DFT results

Task: estimate the HSE06 ΔSCF on r²SCAN geometries result for the O atom (of those within 4 Å) whose 1s level changes most at an O vacancy holding one H (charge -1; with two electrons trapped on metals) in a-InGaZnO (In:Ga:Zn = 3:2:1) (remark: not checked against measurements; a learned potential made the glass; most sites may ionize in a larger cell; some sites include a lasting rearrangement of the glass; most sites are probably less stable than at charge +1).
Answer: scatter (1σ) of the core-level O 1s binding-energy shift (over 32 sites) 0.50 eV